First-principles data

Crystal  Symmetry  Method  Young's modulus [GPa]
monazite-type bismuth orthophosphate  #14  DFT-r2SCAN  127